Crystal	Symmetry	Theory	Result
InNi2Nd2	P4/mbm	r2SCAN meta-GGA	neodymium 5d occupation number per atom 2.3; centre of gravity of the occupied Nd 5d states with respect to the Fermi energy -2.12 eV; nickel 3d occupation number per atom 8.9; centre of gravity of the occupied Ni 3d states with respect to the Fermi energy -1.68 eV; indium 5s occupation number per atom 1.2; centre of gravity of the occupied In 5s states with respect to the Fermi energy -5.76 eV
U2NaCs3Se6	C2/m	r²SCAN+rVV10	μ_0M 0.12 T; spin polarization at the Fermi level 100 %
Hf2Ni3Al	P63/mmc	r2SCAN meta-GGA	bare Drude plasma energy 3.32 eV; lowest of the three principal unscreened plasma energies 3.10 eV; lowest plasmon energy ħω_pl 18.24 eV; negative of the ratio of the real to the imaginary part of the permittivity at 633 nm 0.04; fraction of incident sunlight absorbed by an opaque specimen 38 %; visible light transmission (VLT) through a 10 nm film 19 %
AgBi3Se5	C2/m	r²SCAN+rVV10	bulk-to-shear modulus ratio 2.50; longitudinal acoustic velocity 3.02 km s⁻¹; shear sound velocity 1.54 km s⁻¹; average sound velocity 1.73 km s⁻¹; T_D 171 K; minimum phonon thermal conductivity 0.37 W m⁻¹ K⁻¹
Fe2ZnF6	P4_2/mnm	r²SCAN+U	electron DOS effective mass 0.50 mₑ; effective density of states at the conduction band edge at 300 K 8.9e+18 per cm³; E(next same-spin CB) − E(lowest CB) 0.99 eV; hole effective mass 19 mₑ; m_dh* 14 mₑ; VB effective density of states at 300 K 1.3e+21 per cm³
Ga3Cu4PdLa2	P-4m2	r2SCAN meta-GGA	Cu–Ga nearest-neighbor distance 2.44 angstrom; Pd–Cu nearest-neighbor distance 2.53 angstrom; La–Cu nearest-neighbor distance 3.23 angstrom
RbH2SBr	Pmma	r²SCAN+rVV10	electron effective mass 0.47 mₑ
Hg2Te2O7	C2/c	r2SCAN meta-GGA	calculated minimum vertical band gap in the presence of SOC 2.15 eV